First-principles data

Crystal, Case, Method, new O-H bond length in the product [Å]
(0001)-oriented α-quartz (SiO2) with 9.7 × 10¹⁴ geminal surface hydroxyls per cm², "etch step (*O)SiF3 + HCl(g) + H2O(g) → *OH + H2O(g) + SiClF3(g) (HCl breaking the last Si-O back bond, with H2O as the proton's relay; once the site has reacted with 1 HF), 1.44 nm² slab model", r2SCAN+rVV10, 0.97